Calculated properties

ordered Ge$_{0.125}$Si$_{0.875}$ in #186, (10$\bar{1}$0)-oriented surface by r²SCAN → work function 4.84 eV
S1 Sc2 Se2 Si2 Te3 in #1 by r2SCAN+rVV10 → shear modulus 17 GPa, Young's modulus 43 GPa
Ag3BeAlSi4O12 in Cc by HSE06 → volume 17.3 Å³ per atom
Au11 C16 Pt1 Ta3 Ti17 in #164 by r²SCAN → magnetic moment 0.00 μB per atom
Al1 Nb1 Pt1 in #63 by r²SCAN → formation energy -0.81 eV per atom
Al3 Co1 Ni2 Si4 in #139, (2 1 1)-oriented surface, NSP calculation by r²SCAN → surface energy 1.47 J/m²
Al1 Ca2 F1 O4 Sr1 in #140 by PBEsol, at the ground state's structure → estimated depth of Ce³⁺'s 5d level below the conduction band 1.17 eV
Al8 Co5 Cu3 in #221 by r²SCAN → largest atomic moment 1.37 μB, magnetisation 0.05 T, size of the spin polarisation at Fermi level 8 %, lead of parallel spins over the best other order -8 meV per magnetic atom